First-principles data

clean (010) face of orthorhombic NiSi (Pnma, shortest axis b), surface Si atom (bonded to 4 Ni and Si, and to C and Ni of the adsorbate; level with the adsorbate-free surface's top heavy atom) beside intact adsorbed Ni(CO)4, coverage 0.89 per nm² / r²SCAN on r²SCAN+rVV10 geometries (remark: the thin slab distorts; the surface is metastable, as it has a lower form; partly dissociated, with a bond stretched by over 18%; at best metastable, as a reacted form is lower) / Bader atomic charge q(Si) in the electronic ground state: 0.64 e / Q$_{Bader}$ of Si (final state, incl. core-hole charge): -0.16 e
clean C54-TiSi$_{2}$(001), surface Si atom (bonded to 4 Ti, and to Si of the adsorbate; 0.1 Å above the adsorbate-free surface's top heavy atom) beside reacted SiMe3(OMe) (split into C3H9Si (on Si and Ti) and CH3O (on Ti)), coverage 0.64 per nm² / r²SCAN on r²SCAN+rVV10 geometries (remark: the thin slab distorts; the surface is metastable, as it has a lower form; other products may be lower) / Bader atomic charge q(Si) in the electronic ground state: -0.46 e / Q$_{Bader}$ of Si (final state, incl. core-hole charge): -1.11 e
H-terminated Si(100)-(2×1) (one H per dimer atom), surface Si atom (bonded to H and 2 Si; level with the adsorbate-free surface's top heavy atom) beside intact adsorbed OH, coverage 0.85 per nm² / r²SCAN on r²SCAN+rVV10 geometries (remark: a bond of the surface opens) / Bader atomic charge q(Si) in the electronic ground state: 0.56 e / Q$_{Bader}$ of Si (final state, incl. core-hole charge): -0.53 e / ground-state local spin moment of Si: 0.26 Bohr magnetons / μ$_{spin}$(Si) with the core hole: 0.16 Bohr magnetons
bare β-Si3N4(0001), surface Si atom (bonded to 3 N, and to C of the adsorbate; 0.3 Å below the adsorbate-free surface's top heavy atom) beside reacted Mo(CO)6 (split into C5MoO5 (on N and Si) and CO (on N and Si)), coverage 0.67 per nm² / r²SCAN on r²SCAN+rVV10 geometries (remark: the surface is metastable, as it has a lower form; other products may be lower) / Bader atomic charge q(Si) in the electronic ground state: 2.90 e / Q$_{Bader}$ of Si (final state, incl. core-hole charge): 2.44 e